Simulation summary

formula, system, functional, remark, net spin within the atom's Voronoi cell [electrons]
Si (silicon), "interstitial vanadium atom, charge 0, spin 5/2, about Td symmetry, nucleus: Si with 4 Si at 2.31 to 2.41 Å and 1 V at 2.49 Å, 2.49 Å from the atom with the most spin, mean of 4 alike", PBEsol on HSE06 geometries, the ground state is unsure, 0.163